Computed values

compound & space group & system & method & ionization potential (IP) [eV] \\
\hline
KNa2P & Pmmn & (100) surface, 19.6 Å film & PBEsol+D3(BJ) & 2.70 \\